At the HSE06 level, a Ga vacancy with added 3 H near the interface of SiO2 on the polar faces of GaN (3.3 Å into the GaN from interface 1, the Ga face, (0001), of GaN against SiO2) (remark: one site in one model) shows a net spin moment (charge state 0) of 0.00 μB.
According to DD-PBE0 on HSE06 geometries, the N$_\text{i}$–Ti$_\text{Hf}$ pair in monoclinic hafnium(IV) oxide (charge +2, spin 1/2, about C1 symmetry, nucleus: O with 4 Hf at 2.08 to 2.26 Å, 2.46 Å from the atom with the most spin) has an isotropic ¹⁷O hyperfine coupling a of -10.6 MHz, an axial ¹⁷O hyperfine coupling b (A∥ = a + 2b) of -2.90 MHz, a quadrupole coupling eQVzz/h of ¹⁷O of -1.14 MHz and a net spin on the atom (in its Voronoi cell) of 0.016 electrons.
At the r2SCAN+rVV10 level, a Cl atom (bonded to H, and to Si of the surface) of intact adsorbed HCl on clean β-Si$_{3}$N$_{4}$(10$\bar{1}$0) surface (coverage 0.76 per nm²) (remark: at best metastable, as a reacted form is lower) shows a bond length Cl-H of 1.30 Å, a bond length Cl-Si (to the surface) of 2.48 Å and a height above the adsorbate-free surface's top heavy atom of 2.5 Å.
At the RPBE + harmonic transition-state theory on rescaled rev-vdW-DF2 geometries and vibrations level, hydrogen ingress at the (0001) face of titanium (1.9 H atoms/nm², from its most stable site up to 2.15 Å deep to that 2.15 to 4.3 Å deep, no tunneling) (remark: the same calculation in rev-vdW-DF2 missed its lab check; magnetic, but relaxed without spin) shows a log10 of the rate constant in s⁻¹ (200 °C) of 8.0, a log10 of the rate constant in s⁻¹ (300 °C) of 8.9 and a log10 of the rate constant in s⁻¹ (400 °C) of 9.6.
At the harmonic transition-state theory on RPBE//rev-vdW-DF2 level, elimination of one N(CH$_{3}$)$_{2}$ ligand from surface-bound Mo((CH$_{3}$)$_{3}$CN)2(N(CH$_{3}$)$_{2}$)2, leaving Mo((CH$_{3}$)$_{3}$CN)2(N(CH$_{3}$)$_{2}$)* and N(CH$_{3}$)$_{2}$* on Mo(321) with a 16.2 B/nm² precoverage (1.67 nm² cell) (remark: an adsorbed state may be short-lived; may be too fast, as any rise to the separated fragments isn't counted) shows a log10 of the forward rate constant in s⁻¹ (200 °C) of 11.3, a log10 of the forward rate constant in s⁻¹ (300 °C) of 11.6 and a log10 of the forward rate constant in s⁻¹ (400 °C) of 11.9.
According to HSE06, Fe on Y's site in cubic Y2O3 (space group Ia-3) (charge -2, spin 3/2, on the Y site with 6 O at a mean 2.28 Å, about C1 symmetry, nucleus: O with 3 Y at 2.17 to 2.23 Å, 2.84 Å from the atom with the most spin) has a principal ¹⁷O hyperfine value (smallest in size) of -0.86 MHz, a principal ¹⁷O hyperfine value (middle in size) of -0.90 MHz, a principal ¹⁷O hyperfine value (largest in size) of -4.65 MHz and a core-polarization part of the isotropic ¹⁷O hyperfine coupling of 0.72 MHz.
According to HSE06, a Si vacancy near the Al$_{2}$O$_{3}$/4H-SiC(0001) interface (0.8 Å into the 4H-SiC from interface 1, the Si face, (0001), of 4H-SiC against Al2O3, at a site bonded to 3 C + 1 O) (remark: one site in one model; a metastable level; includes a wider rearrangement of the stack; a broken-symmetry spin state; this method missed its lab check) has a transition level above valence band of 4H-SiC (-1/-2) of 1.81 eV, a transition level below conduction band of 4H-SiC (-1/-2) of 1.33 eV, a transition level above valence band of amorphous Al2O3 (-1/-2) of 3.41 eV and a transition level below conduction band of amorphous Al2O3 (-1/-2) of 2.03 eV.
At the LAK on r2SCAN geometries level, an O atom (bonded to 2 Ga and 1 Zn; 3.01 Å from the defect) at an O vacancy holding one H (charge +1; as H on metal; the missing O was bonded to 1 In and 2 Zn; nearest metals Zn at 1.9 Å, Zn at 1.9 Å, In at 2.8 Å, Ga at 3.2 Å and Ga at 3.4 Å) in a-In–Ga–Zn–O with cation ratio In:Ga:Zn = 1:1:2 (remark: such values missed their lab check; a learned potential made the glass) shows a quadrupole coupling C_Q of ¹⁷O of 5.06 MHz.
At the TASK level, oxygen vacancy with incorporated hydrogen near the interface between amorphous HfO$_{2}$ and the amorphous Al$_{2}$O$_{3}$ beneath it (0.9 Å into the amorphous Al2O3 from interface 1) (remark: one site in one model; a metastable level in HSE06; the same calculation in HSE06 missed its lab check) shows a transition level above valence band of amorphous HfO2 (+1/0) of 4.78 eV.
At the PBEsol on HSE06 geometries level, a Si vacancy (charge -2; 2.9 Å into the Si from the interface; nearest its centre are Si at 1.3 Å, Si at 2.1 Å and Si at 2.1 Å) in a stack of SiO2 on Si(110) (remark: atoms' shifts narrowly missed their lab check; one small model of the interface) shows an initial-state Si 2p binding-energy shift caused by the defect (one atom 3.9 Å from the defect's centre, the higher in value of 2 sorts there) of -0.43 eV and an initial-state Si 2p binding-energy shift caused by the defect (one atom 4.0 Å from the defect's centre) of -0.68 eV.
According to HISS, an O vacancy with 2 La in place of 2 Hf beside it near the interface of monoclinic HfO2(001) on amorphous SiO2 (0.2 Å into the monoclinic HfO2 from interface 1) (remark: one site in one model; shallow levels aren't counted; the defect moves or rebonds away from this site) has a stable charge with the Fermi level at the VBM of monoclinic HfO2 of 0.00 e and a stable charge with the Fermi level at the CBM of monoclinic HfO2 of -2 e.
At the harmonic transition-state theory on rev-vdW-DF2 level, the reaction HF* → F* + H* on Al-terminated D023-ZrAl3(110) (remark: this method missed its lab check on barriers) shows a log10 of the forward rate constant in s⁻¹ (200 °C) of 12.6, a log10 of the forward rate constant in s⁻¹ (300 °C) of 12.5, a log10 of the forward rate constant in s⁻¹ (400 °C) of 12.4, a log10 of the backward rate constant in s⁻¹ (300 °C, per site at unit coverages) of -3.5 and a log10 of the reaction probability per collision from the gas (300 °C) of -0.1.